{"compound": "zinc-blende ZnS", "space_group": "F-43m", "system": "Mn on Zn's site", "method": "hybrid DFT (HSE06)", "remark": "this method missed its lab check", "stable dopant charge state q (the only one) [e]": 0.00}
{"compound": "V2AlC", "space_group": "P63/mmc", "system": "O trapped at a vacancy of V", "method": "RPBE on rescaled r2SCAN geometries", "remark": "not checked against measurements", "log₁₀ c_v for 50% O trapping at 100 °C (c_v in vacancies per host atom)": -7.0, "log₁₀ c_v for 50% O trapping at 400 °C (c_v in vacancies per host atom)": -4.1, "log₁₀ c_v for 50% O trapping at 800 °C (c_v in vacancies per host atom)": -2.8}
{"compound": "parallel bilayer of CdI2-type ZnBr2 on HfSe2 sliding from AbC AbC to AbC BcA stacking", "system": "sites lettered from the bottom, anions in capitals, strained to a common lattice", "method": "DFT-LDA", "remark": "not checked against measurements", "τ_max for interlayer sliding out of AbC AbC stacking [MPa]": 362}
{"compound": "amorphous In-Ga-Zn oxide (In:Ga:Zn = 2:1:2)", "system": "In atom (bonded to 5 O; to 6 O without the defect; 2.48 Å from the defect) at an O vacancy (charge +2; the missing O was bonded to 3 In; nearest metals In at 2.3 Å, In at 2.4 Å, In at 2.5 Å, Zn at 3.2 Å and In at 3.4 Å)", "method": "HSE06 on r2SCAN geometries", "remark": "such values missed their lab check, which had only other elements; a learned potential made the glass; includes a lasting rearrangement of the glass; the sign means little, as η is near 1", "¹¹⁵In NMR quadrupolar coupling parameter C_Q [MHz]": 196}
{"compound": "cuprite copper(I) oxide", "system": "Cl substitutional on O neighboring a Cl substitutional on O, in its lowest form at each charge", "method": "DD-r2SCAN", "remark": "not checked against measurements", "relaxation volume for q = +1, E_F at the VBM [Å³]": 11.0, "relaxation volume in charge state +1 with the Fermi level at the conduction band minimum [Å³]": 14.3}
{"compound": "β-PbF2(111) surface", "system": "reaction Pb* + F* + HCOOH(g) → Pb(HCOO)* + HF(g) at a top Pb atom (originally bonded to 7 F), 1.35 nm² cell", "method": "ωB97M-V//r2SCAN+rVV10", "remark": "not checked against measurements; may include a rearrangement of the surface", "ΔE_rxn for the ligand-uptake step [eV]": -0.07}
{"compound": "clean Cu(111)", "system": "O atom (bonded to C and Si, and to Cu of the surface; one of 2 alike) of intact adsorbed SiMe2(OMe)2, coverage 1.14 per nm²", "method": "r2SCAN+rVV10", "bond distance R(O–C) [angstrom]": 1.43, "bond distance R(O–Si) [angstrom]": 1.66, "adsorbate–surface O–Cu bond length [angstrom]": 2.32, "height h above the top non-H atom of the adsorbate-free slab [angstrom]": 2.4}
{"compound": "Ru", "space_group": "P63/mmc", "system": "cleavage through a sheet of Cu on Ru sites in the (0001) plane, 5.26 Cu per nm² or 1 per 3 primitive cells of the plane, neutral cell, cut between atomic planes 2.13 Å apart", "method": "r2SCAN+rVV10 on r2SCAN geometries", "remark": "not checked against measurements", "W_sep(with Cu) − W_sep(pure) per Cu atom for rigid cleavage [eV]": -0.98, "critical stress σ_c for rigid cleavage, estimated at the r²SCAN peak-stress opening [GPa]": 37.9, "relative change in cohesive strength vs. the pure crystal (estimated at the r2SCAN peak-stress separation) [%]": -9.9}
{"compound": "the reaction Ni(iPr-dad)2(g) + 5 CH3OH(g) → Ni(s) + 4 HCN(g) + 5 CO(g) + 12 CH4(g)", "system": "iPr-dad: 1,4-diisopropyl-1,4-diazabutadiene", "method": "ωB97M(2) with measured sublimation enthalpies", "remark": "the same calculation in ωB97M-V missed its lab check", "ΔH(298 K) of reaction [eV]": 0.88}
{"compound": "polar orthorhombic (Pca21) HfO2 with N on 3.12% of the anion sites and H on 3.12% of the anion sites", "system": "stress-free, Hf32O60N2H2 cell, uniform polarization reversal with the polar and spacer layers swapping roles", "method": "DFT-LDA", "remark": "not checked against measurements", "relative energy of the reversed state (initial state = 0, dopants not redistributed) [meV per formula unit]": 39.7, "P_s along c (ΔP/2) [μC/cm2]": 55.4}
{"compound": "Al (aluminum)", "space_group": "Fm-3m", "system": "randomly distributed Pt_Al substitutional defects, 2.9 per 100 lattice sites", "method": "DFT (PBEsol)", "typical nearest-neighbour Pt–Pt separation [angstrom]": 4.34, "typical d_NN(Pt→Al) [angstrom]": 2.72, "typical nearest-neighbour Al–Al separation [angstrom]": 2.81}
{"compound": "W (tungsten)", "space_group": "Im-3m", "system": "W-site Y impurity at the mixed dislocation (b = 1/2⟨111⟩, character angle 71°), Burgers vector 1/2⟨111⟩, line along ⟨111⟩, glide plane (110), one defect per 8.2 Å of line", "method": "RPBE on PBEsol geometries", "remark": "the same calculation in r2SCAN missed its lab check", "defect–dislocation interaction energy, with attraction counted as positive [eV]": 1.66}
{"compound": "hydroxylated (-111) surface of monoclinic HfO2 (2.3 terminal OH/nm², 2.3 bridging OH/nm², 2.3 H2O/nm²)", "system": "In atom (in C2H6In; bonded to 2 C, and to 2 O of the surface) of the adsorbed product of the step O-H* + InMe3 → O-InMe2* + CH4, coverage 0.76 per nm²", "method": "PBEsol ΔSCF on r2SCAN+rVV10 geometries", "remark": "its lab check passed, but had no case like this; its calibration, in a metal, may not carry over; the product may have lower forms", "In 3d5/2 core ionization energy (relative to the vacuum level of the surface with no adsorbate, calibrated using one experimental peak) [eV]": 449.38}
{"compound": "zinc-blende indium phosphide", "space_group": "F-43m", "system": "Mg substitutional on In neighboring a P vacancy, charge +1, spin 1/2, about C3v symmetry, nucleus: In with 3 P at 2.52 Å, with the most spin, mean of 3 alike", "method": "r2SCAN on HSE06 geometries", "remark": "this charge is never the stable one", "integrated spin magnetization in the atom's Voronoi volume [electrons]": 0.191}
{"compound": "one rhenium atom on an unsupported 1T-phase SnS2 monolayer with one sulfur vacancy on the upper side", "method": "RPBE on r2SCAN+rVV10 geometries", "remark": "the same calculation in r2SCAN+rVV10 missed its lab check", "E_TS (through-sheet penetration, free atom = 0) [eV]": -3.18, "energy difference between the penetration transition state and an adatom on the pristine sheet, positive if the transition state is higher [eV]": 1.27}
{"compound": "zinc-blende SiGe", "system": "Ag substitutional on Si, an ordered alloy, net spin 2 μB at charge -1 and 1 μB at charge -2", "method": "DD-r2SCAN", "remark": "the spin is unsure; such values missed their lab check", "photoluminescence linewidth at 0 K for recombination of a conduction-band electron with the defect in charge state -1 [eV]": 0.06}